## LaGeSn (I-4m2, tetragonal), (100) surface, 8.7 Å film
r2SCAN meta-GGA results
surface energy σ: 0.71 J m⁻²